When the reaction SiH2CH3* + H* → SiH2* + CH4(g) (elimination from an adsorbed fragment; the group's CH3 leaves with the other site's H) at two neighbouring atoms of a step's edge (Si-SiH2CH3 and Si-H) on stepped silicon (001)-(2×1) surface, nonrebonded SB edge structure, all other surface sites capped by H (4.73 nm² cell) is calculated with RPBE//r2SCAN+rVV10 (remark: not checked against measurements), the forward activation energy is 2.87 eV. When the reaction OH* + Hhfac → hfac* + H2O (Hhfac = hexafluoroacetylacetone (enol)) on methylated amorphous SiO2 (a model of SiOCH), with 2.8 Si-CH3 and 1.4 OH per nm² (1.45 nm² cell) is calculated with r2SCAN+rVV10 (remark: this method missed its lab check on barriers; one patch of a glass that a learned potential made; the slab may have a lower form), the activation energy Ea referenced to the adsorbed state is 1.11 eV and the ETS relative to the separated reactants is 0.25 eV.